B3LYP-D4/C-PCM gives TS1 (MoO2(OH)-OMoO2OH + H3PO4, Mo–O cleavage, MoO3 cluster model, aq.) (4 further explicit waters, etchant at 1 mol/L, a path on which the metal first binds the new group; at this point: Mo-O forms) an internuclear distance of the scissile Mo–O bond to the leaving group of 1.848 Å, an imaginary frequency magnitude of 75 cm⁻¹, a d(Mo–O) of the forming bond of 3.058 Å and a ∠(forming bond, bond to LG) of 80 °. ωB97X-D3(BJ) gives the gas-phase ligand exchange MoO2(acac)2 + BCl3 → MoO2(acac)Cl + BCl2OC(CH3)(CHC(CH3)(O)) (acac: acetylacetonate) a R_Mo–O (reacting bond in reactant 1) of 2.00 Å, a first-reactant Mayer bond order for the Mo–O bond that undergoes reaction of 0.95, a Hirshfeld stockholder charge of the first reactant's molybdenum atom of 0.93 e, an internuclear distance of the reacting B–Cl bond in the second reactant of 1.74 Å, a Mayer bond order of the reacting B-Cl bond in the second reactant of 1.33 and a q(B) (Hirshfeld, second reactant) of 0.16 e.